DFT results

According to r2SCAN+rVV10, the (110) surface of Ti4AgCu (P4/mmm) (4.1 Å film) (remark: doubtful: it includes the strain energy of another functional's geometry) has a surface formation energy of 2.19 J/m^2.